vdW-DF2 gives Sn4PbTe5 in R-3m a volume per atom of 37.6 Å³ per atom.

RS-DDH predicts that BiSbSTe2 in Cm (-1% uniaxial strain along [010]) has a calculated bandgap energy of 0.66 eV.

DFT-PBEsol predicts that MoNbTi2N4 in P-6m2 has a formation energy per atom of -1.31 eV/atom.

DFT-HSE06 gives δ-YH2 in Fm-3m a formation energy per atom of -0.80 eV/atom. As measured, it has a formation enthalpy of -54 kcal/mol (298.15 K).

PET-OMAD-S (machine-learned potential) gives VGeAs in I4mm a volume per atom of 14.4 Å³ per atom.

DFT-HSE06 gives In5P2AsSb2 in I-4m2 a me* of 0.03 m₀.

r2SCAN+D3(BJ) predicts that nickel monotelluride (NiTe) in R-3m (-1% uniaxial strain along [1-100]) (remark: without LO-TO splitting) has a highest-frequency Γ mode without LO–TO splitting of 248 cm-1.

r2SCAN+rVV10 predicts that AlGaPN in I-4m2 (remark: doubtful: the cell and its end members may not have kept one structure) has an excess enthalpy over a mechanical mixture of P4/mmm Ga2PN and P4/mmm Al2PN of 14.2 meV atom⁻¹.